Mg6Hf2ZrIn3 (space group C2/m), at 6 GPa
functional: r²SCAN+rVV10
DOS near E_F (about ±0.4 eV): 0.389 states/eV per atom